DFT results

Compound; Case; Method; Remark; Initial-state In 1s binding-energy shift (relative to its element's mean in the defect-free film) [eV]; Initial-state In 1s binding-energy shift (relative to the same atom without the defect) [eV]
low-density amorphous InGaZnO4 (5.24 g/cm³); "In atom (bonded to 5 O; 2.74 Å from the defect) at interstitial H (charge +1; as a hydroxyl; nearest metals Zn at 2.6 Å, In at 2.6 Å, In at 2.7 Å, Zn at 2.9 Å and Zn at 3.1 Å)"; DFT-r2SCAN; "not checked against measurements; a learned potential made the glass; without the cell's charged background, about 0.2 eV higher per unit of positive charge; with the core hole its sign may differ"; 0.58; 0.52
amorphous multicomponent oxide with In, Ga and Zn cations in a mole ratio of 4:2:3; "In atom (bonded to 6 O; 3.53 Å from the defect) at interstitial H (charge -1; as a hydroxyl; nearest metals Ga at 2.4 Å, Zn at 2.5 Å, Ga at 2.8 Å, Ga at 2.9 Å and In at 3.0 Å)"; DFT-r2SCAN; "not checked against measurements; a learned potential made the glass; it may ionize in a larger cell; metals trap two of the electrons, and in HSE06 such forms are almost never as stable as charge +1; includes a lasting rearrangement of the glass; without the cell's charged background, about 0.2 eV higher per unit of positive charge; with the core hole its sign may differ"; 0.25; -0.01
amorphous multicomponent oxide with In, Ga and Zn cations in a mole ratio of 10:1:1; "In atom (bonded to 6 O; to 5 O without the defect; 3.97 Å from the defect) at interstitial H (charge -1; as a hydroxyl; nearest metals In at 2.4 Å, In at 2.5 Å, In at 2.6 Å, In at 2.7 Å and In at 2.9 Å)"; DFT-r2SCAN; "not checked against measurements; a learned potential made the glass; the structure isn't a minimum in HSE06; it may ionize in a larger cell; metals trap two of the electrons, and in HSE06 such forms are almost never as stable as charge +1; includes a lasting rearrangement of the glass; without the cell's charged background, about 0.2 eV higher per unit of positive charge; with the core hole its sign may differ"; -0.14; -0.27
amorphous multicomponent oxide with In, Ga and Zn cations in a mole ratio of 5:1:6; "In atom (bonded to 5 O; 3.55 Å from the defect) at interstitial H (charge +1; as a hydroxyl; nearest metals In at 2.6 Å, In at 2.6 Å, In at 2.7 Å, In at 2.8 Å and Zn at 3.5 Å)"; DFT-r2SCAN; "not checked against measurements; a learned potential made the glass; includes a lasting rearrangement of the glass; without the cell's charged background, about 0.2 eV higher per unit of positive charge; with the core hole its sign may differ"; 0.04; -0.01